YScN<sub>2</sub> [No. 10] / r2SCAN meta-GGA / isotropic aggregate V<sub>S</sub>: 5.218 km s⁻¹ / Θ<sub>D</sub> (elastic): 727.4 K
CdMgSe<sub>2</sub> [No. 8] / PET-OMAD-S (machine-learned potential) / isotropic aggregate V<sub>S</sub>: 1.662 km s⁻¹ / Θ<sub>D</sub> (elastic): 185.8 K
ZnHgCd<sub>2</sub>Te<sub>4</sub> [No. 6] / PET-OMat-S (machine-learned potential) / isotropic aggregate V<sub>S</sub>: 1.544 km s⁻¹ / Θ<sub>D</sub> (elastic): 157.8 K
AgBO<sub>2</sub> [No. 15] / DFT-LDA / isotropic aggregate V<sub>S</sub>: 2.501 km s⁻¹ / Θ<sub>D</sub> (elastic): 372.0 K
SnCdBaO<sub>4</sub> [No. 26] / MACE-MPA-0 (machine-learned potential) / isotropic aggregate V<sub>S</sub>: 2.351 km s⁻¹ / Θ<sub>D</sub> (elastic): 308.9 K
AuSr<sub>2</sub>As [No. 160] / DFT (PBEsol) / isotropic aggregate V<sub>S</sub>: 1.611 km s⁻¹ / Θ<sub>D</sub> (elastic): 169.1 K
Pt<sub>8</sub>CuCo [No. 65] / MACE-MPA-0 (machine-learned potential) / isotropic aggregate V<sub>S</sub>: 1.908 km s⁻¹ / Θ<sub>D</sub> (elastic): 260.1 K
Pt<sub>3</sub>Ru [No. 221] / PET-OMAD-S (machine-learned potential) / isotropic aggregate V<sub>S</sub>: 2.422 km s⁻¹ / Θ<sub>D</sub> (elastic): 330.6 K
Be<sub>2</sub>Si<sub>2</sub>P<sub>3</sub>Sb [No. 5] / DFT (PBEsol) / isotropic aggregate V<sub>S</sub>: 4.302 km s⁻¹ / Θ<sub>D</sub> (elastic): 539.1 K
V3Mn2Fe [P4/mmm] / r2SCAN meta-GGA (remark: doubtful) / isotropic aggregate V<sub>S</sub>: 3.654 km s⁻¹ / Θ<sub>D</sub> (elastic): 505.4 K
HgPbSnO<sub>2</sub>Cl<sub>2</sub> [No. 8] / DFT-LDA / isotropic aggregate V<sub>S</sub>: 1.524 km s⁻¹ / Θ<sub>D</sub> (elastic): 189.0 K
Cu<sub>2</sub>TlKBr<sub>4</sub> [No. 23] / HSE06 hybrid DFT / isotropic aggregate V<sub>S</sub>: 0.979 km s⁻¹ / Θ<sub>D</sub> (elastic): 101.9 K